[a collision-limit estimate on ωB97M-V//PBE0-D3(BJ)] the gas-phase reaction TiCl(NMe2)3 → TiCl(NMe2)2 + NMe2 (remark: not checked against measurements; unsure, as CCSD(T) disagrees): log10(k∞,max/s⁻¹) at 200 °C = -13.9, log10(k∞,max/s⁻¹) at 300 °C = -7.9, log10(k∞,max/s⁻¹) at 400 °C = -3.7
[a collision-limit estimate on CCSD(T)//PBE0-D3(BJ)] gas-phase reaction TiCl3(OSiH3) → TiCl3 + OSiH3 (remark: not checked against measurements): log10(k∞,max/s⁻¹) at 200 °C = -33.1, log10(k∞,max/s⁻¹) at 300 °C = -24.1, log10(k∞,max/s⁻¹) at 400 °C = -17.7
[a collision-limit estimate on CCSD(T)//PBE0-D3(BJ)] the gas-phase reaction Hf(NHMe)(NMe2)3 → Hf(NMe2)3 + NHMe (remark: not checked against measurements): log10(k∞,max/s⁻¹) at 200 °C = -27.0, log10(k∞,max/s⁻¹) at 300 °C = -19.0, log10(k∞,max/s⁻¹) at 400 °C = -13.4
[a collision-limit estimate on CCSD(T)//PBE0-D3(BJ)] the gas-phase reaction BFCl2 → BCl2 + F (remark: not checked against measurements): log10(k∞,max/s⁻¹) at 200 °C = -58.4, log10(k∞,max/s⁻¹) at 300 °C = -45.2, log10(k∞,max/s⁻¹) at 400 °C = -35.9
[a collision-limit estimate on ωB97M-V//PBE0-D3(BJ)] gas-phase reaction TaCl4(OH) → TaCl3(OH) + Cl (remark: not checked against measurements): log10(k∞,max/s⁻¹) at 200 °C = -22.6, log10(k∞,max/s⁻¹) at 300 °C = -15.6, log10(k∞,max/s⁻¹) at 400 °C = -10.7
[a collision-limit estimate on ωB97M-V//PBE0-D3(BJ)] gas-phase reaction P(SiMe3)Cl2 → PCl2 + SiMe3 (remark: not checked against measurements): log10(k∞,max/s⁻¹) at 200 °C = -12.8, log10(k∞,max/s⁻¹) at 300 °C = -7.3, log10(k∞,max/s⁻¹) at 400 °C = -3.4
[a collision-limit estimate on ωB97M(2)//PBE0-D3(BJ)] gas-phase reaction ZrCl(NMe2)3 → Zr(NMe2)3 + Cl (remark: not checked against measurements): log10(k∞,max/s⁻¹) at 200 °C = -41.3, log10(k∞,max/s⁻¹) at 300 °C = -31.1, log10(k∞,max/s⁻¹) at 400 °C = -24.0
[a collision-limit estimate on CCSD(T)//PBE0-D3(BJ)] gas-phase reaction HfCl4(py) → HfCl4 + pyridine, py: pyridine (remark: not checked against measurements): log10(k∞,max/s⁻¹) at 200 °C = 7.0, log10(k∞,max/s⁻¹) at 300 °C = 8.9, log10(k∞,max/s⁻¹) at 400 °C = 10.2
[a collision-limit estimate on CCSD(T)//PBE0-D3(BJ)] gas-phase reaction InMe2(SH) → InMe2 + SH (remark: not checked against measurements): log10(k∞,max/s⁻¹) at 200 °C = -19.1, log10(k∞,max/s⁻¹) at 300 °C = -12.8, log10(k∞,max/s⁻¹) at 400 °C = -8.3
[a collision-limit estimate on ωB97M-V//PBE0-D3(BJ)] gas-phase reaction Ga(OMe) → Ga + OMe (remark: not checked against measurements): log10(k∞,max/s⁻¹) at 200 °C = -27.3, log10(k∞,max/s⁻¹) at 300 °C = -19.7, log10(k∞,max/s⁻¹) at 400 °C = -14.4
[a collision-limit estimate on PBE0-D3(BJ)] gas-phase reaction LaCl2(OEt) → LaCl2 + OEt (remark: not checked against measurements): log10(k∞,max/s⁻¹) at 200 °C = -33.0, log10(k∞,max/s⁻¹) at 300 °C = -23.9, log10(k∞,max/s⁻¹) at 400 °C = -17.5
[a collision-limit estimate on CCSD(T)//PBE0-D3(BJ)] gas-phase reaction PCl2I → PCl2 + I (remark: not checked against measurements): log10(k∞,max/s⁻¹) at 200 °C = -3.9, log10(k∞,max/s⁻¹) at 300 °C = -0.4, log10(k∞,max/s⁻¹) at 400 °C = 2.0
[a collision-limit estimate on ωB97M-V//PBE0-D3(BJ)] gas-phase reaction Ni(CO)3(PEt3) → Ni(CO)3 + PEt3 (remark: not checked against measurements; unsure, as CCSD(T) disagrees): log10(k∞,max/s⁻¹) at 200 °C = 4.4, log10(k∞,max/s⁻¹) at 300 °C = 7.1, log10(k∞,max/s⁻¹) at 400 °C = 8.9
[a collision-limit estimate on ωB97M(2)//PBE0-D3(BJ)] gas-phase reaction AlMeCl2 → AlCl2 + Me (remark: not checked against measurements): log10(k∞,max/s⁻¹) at 200 °C = -21.0, log10(k∞,max/s⁻¹) at 300 °C = -14.2, log10(k∞,max/s⁻¹) at 400 °C = -9.4
[a collision-limit estimate on ωB97M-V//PBE0-D3(BJ)] the gas-phase reaction HfEt(OMe)3 → Hf(OMe)3 + Et (remark: not checked against measurements): log10(k∞,max/s⁻¹) at 200 °C = -12.1, log10(k∞,max/s⁻¹) at 300 °C = -6.3, log10(k∞,max/s⁻¹) at 400 °C = -2.2
[a collision-limit estimate on r2SCAN-D4//PBE0-D3(BJ)] the gas-phase reaction ZrCl4(OMe2) → ZrCl4 + Me2O (remark: not checked against measurements): log10(k∞,max/s⁻¹) at 200 °C = 10.4, log10(k∞,max/s⁻¹) at 300 °C = 11.6, log10(k∞,max/s⁻¹) at 400 °C = 12.5